Task: estimate the r2SCAN result for intermetallic Ti<sub>5</sub>TaSn<sub>2</sub> in I4/mmm.
Answer: permittivity at 633 nm (ε1) 8.0 and permittivity at 633 nm (ε2) 21

Task: estimate the r2SCAN result for intermetallic Y<sub>2</sub>RhPd<sub>3</sub>Ga<sub>4</sub> in P-4m2.
Answer: permittivity at 633 nm (ε1) -8.7 and permittivity at 633 nm (ε2) 12

Q: What does r2SCAN give for the zirconium selenide Zr<sub>2</sub>Se<sub>3</sub> in P-31c?
A: The permittivity at 633 nm (ε1) is 1.9 and the permittivity at 633 nm (ε2) is 5.3.

Q: What does r2SCAN give for Nb2V3Ge in P63/mmc?
A: The permittivity at 633 nm (ε1) is -3.7 and the permittivity at 633 nm (ε2) is 28.

Task: estimate the r2SCAN result for AuNb<sub>4</sub>C<sub>2</sub>S in P-6m2.
Answer: permittivity at 633 nm (ε1) -4.3 and permittivity at 633 nm (ε2) 18

Task: estimate the r2SCAN result for the calcium gold germanide CaAu<sub>2</sub>Ge in Cmcm.
Answer: permittivity at 633 nm (ε1) 3.6 and permittivity at 633 nm (ε2) 15

Q: What does r2SCAN give for the hafnium zirconium sulfide HfZr<sub>3</sub>S<sub>6</sub> in C2/m?
A: The permittivity at 633 nm (ε1) is -1.9 and the permittivity at 633 nm (ε2) is 6.2.

Task: estimate the r2SCAN result for Dy<sub>5</sub>Si<sub>3</sub>C in P6<sub>3</sub>/mcm.
Answer: permittivity at 633 nm (ε1) 7.0 and permittivity at 633 nm (ε2) 14